DFT results

Task: estimate the GGA-PBEsol result for an atomically thin sheet of GeSSe in #10 (4 layers).
Answer: density of states within about 0.2 eV of the Fermi energy 0.149 states/eV per atom

Q: What does GGA-PBEsol give for BaSrH3NO6 in #174 (remark: doubtful: the cell and its end members may not have kept one structure)?
A: The mixing energy relative to Sr2H3NO6 and Ba2H3NO6 in the P-62m structure is 2.473 meV atom⁻¹.

Task: estimate the LDA result for GaAlAs2 (100) in #31 (6.1 Å film).
Answer: computed lowest direct bandgap 0.361 eV

Task: estimate the GGA-PBEsol result for V_{Al}^{0} in Zr2AlC MAX phase (32-atom cell, from the pure elements).
Answer: defect formation enthalpy ΔHf 2.59 eV

Measurements on SiO2 (amorphous) find an ionisation energy of 9.4 eV.
Task: estimate the PBE0@PBE result for silica (110) in #82 (12.5 Å film).
Answer: E_vac − E_VBM 9.90 eV

Task: estimate the GGA-PBEsol result for La2Ni2Pd2Zn3Ge3 in #164.
Answer: density of states within about 0.4 eV of the Fermi energy 0.492 states/eV per atom and mixing energy relative to La2Pd4Zn3Ge3 and La2Ni4Zn3Ge3 in the P6/mmm structure 20.93 meV atom⁻¹

Q: What does PET-OMat-S (machine-learned potential) give for the (10-10) surface of ZrTiN2 in R-3m (4.5 Å film)?
A: The surface energy per unit area is 2.47 J/m2.

Task: estimate the SevenNet-l3i5 (machine-learned potential) result for V_{Co}^{0} (next to 6 Co and 8 Fe) in Fe2Co3Ga in #123 (24-atom cell, from the pure elements).
Answer: defect formation enthalpy ΔHf 1.26 eV

Q: What does optB88-vdW give for WMoSe4 in #51?
A: The mh* (harmonic average over directions) is 0.905 mₑ.

Task: estimate the r²SCAN result for Co2Cu2Al (110) in #44 (6.2 Å film).
Answer: density of states within about 0.2 eV of the Fermi energy 0.562 states/eV per atom, spin polarisation near the Fermi level -46.93 % and largest on-site spin moment 1.885 μB

Measurements on MgSiO3 (Ca-poor pyroxene) find a bulk modulus of 108 GPa (adiabatic).
Task: estimate the MACE-MPA-0 (machine-learned potential) result for magnesium metasilicate in #12.
Answer: bulk modulus 170 GPa

Task: estimate the BLYP result for spinel hafnium(IV) nitride.
Answer: conduction-band effective mass 0.28 mₑ

Task: estimate the r2SCAN+D3(BJ) result for an atomically thin sheet of HfZr2TiSe8 in #10 (1 layer).
Answer: formation energy per atom -1.41 eV per atom

Task: estimate the vdW-DF-cx result for Cu3Sn in #194.
Answer: density of states within about 0.2 eV of the Fermi energy 0.246 states/eV per atom

Experimentally, In2O3 (Ia-3) has an electron affinity of 4.45 eV.
Q: What does GGA-PBEsol give for rhombohedral indium oxide (10-11) (9.1 Å film)?
A: The CBM depth below vacuum is 5.59 eV.

Task: estimate the PBE+D3(BJ) result for an atomically thin sheet of VSnS4 in #12 (2 layers).
Answer: density of states within about 0.2 eV of the Fermi energy 0.389 states/eV per atom, spin polarisation near the Fermi level 70.30 % and largest on-site spin moment 0.700 μB

Q: What does GGA-PBEsol give for Te_{Se}^{0} in a sheet of WSeTe (36-atom cell) (remark: doubtful)?
A: The E_vac − E_VBM is 5.26 eV.

Q: What does GGA-PBEsol give for the (100) surface of Ba4Sr in I4/m (10.8 Å film)?
A: The surface energy per unit area is 0.40 J/m2.

Task: estimate the GGA-PBEsol result for an atomically thin sheet of bismuth triiodide.
Answer: computed band gap 2.57 eV

Task: estimate the GGA-PBEsol result for NbMo (100) in #65 (12.8 Å film).
Answer: average nearest-neighbor distance 2.694 angstrom, vertical distance between the film's topmost and bottommost nuclei 11.11 angstrom and minimum interatomic distance 2.616 angstrom

Q: What does GGA-PBE give for MnAu2Al in #225?
A: The density of states within about 0.2 eV of the Fermi energy is 0.406 states/eV per atom, the average band velocity magnitude at EF is 7.989 10⁵ m/s, the spin polarisation near the Fermi level is -28.16 % and the largest on-site spin moment is 3.815 μB.

Q: What does GGA-PBE give for Sb_{Nb} in Nb2CN in #187 (25% Sb)?
A: The density of states within about 0.4 eV of the Fermi energy is 0.442 states/eV per atom.

Q: What does PBE+D3(BJ) give for Sn2Mo2Se7S in #6 (remark: doubtful: the cell and its end members may not have kept one structure)?
A: The mixing energy relative to SnMoSe4 and SnMoS4 in the P21/m structure is 21.23 meV atom⁻¹.

Q: What does B3LYP give for Hf4Se3S5 in #8?
A: The computed band gap is 1.65 eV.

Q: What does PBE+D3(BJ) give for Cd_{Ga} (next to 1 Ga and 3 Se) in In2Ga2SSe3 in #156 (25% Cd)?
A: The lattice parameter a is 3.882 angstrom, the c-axis lattice parameter is 16.18 angstrom, the average distance from the dopant site to its 4 nearest neighbors is 2.614 angstrom and the relative change in volume per atom is 1.167 %.

Task: estimate the GGA-PBEsol result for the (110) surface of LaPtGe in I41md (7.6 Å film).
Answer: electron work function 3.61 eV

Task: estimate the WC result for SnGeSi4O12 in #21 (remark: doubtful: it includes the strain energy of another functional's geometry).
Answer: mixing energy relative to GeSi2O6 and SnSi2O6 in the C222 structure 2.890 meV atom⁻¹

Task: estimate the PBE+D3(BJ) result for an atomically thin sheet of LiCuBr2 in #115 (1 layer).
Answer: computed lowest direct bandgap 2.439 eV

Task: estimate the GGA-PBE result for HfSnSi2O8 in #119.
Answer: bulk modulus 198 GPa

Q: What does GGA-PBEsol give for Ni5AgIn6 in #47?
A: The density of states within about 0.4 eV of the Fermi energy is 0.532 states/eV per atom.

Task: estimate the GGA-PBEsol result for Li16TaNbP8O in R3.
Answer: lattice parameter a 7.012 angstrom and c-axis lattice parameter 29.84 angstrom

Q: What does MACE-MPA-0+D3(BJ) (machine-learned potential) give for HfZrN2Cl2 in #160?
A: The average volume per atom is 17.3 Å3/atom.